First-principles data

With optB88-vdW//r2SCAN+rVV10, we obtain for the reaction Ru(chd)(CO)3 → Ru(chd)(CO)2* + CO* (Ru(chd)(CO)3 = tricarbonyl(1,3-cyclohexadiene)ruthenium) on pristine TiN(100) (1.16 nm² surface unit cell) (remark: not checked against measurements) an adsorbed-product state energy with respect to the isolated reactants (with annealing of the surface) of -1.36 eV.
Calculations on the reaction ethanedithiol → C2H5S2* + H* (by S-H scission; ethanedithiol = 1,2-ethanedithiol) on amorphous Al₂O₃ surface with an OH density of 7.2 nm⁻² (1.11 nm² surface unit cell) with HSE06-D3(BJ)//r2SCAN+rVV10 (remark: not checked against measurements; one patch of a glass that a learned potential made; the slab has a lower form) yield a reaction energy from the separated reactants to the adsorbed products of -0.91 eV.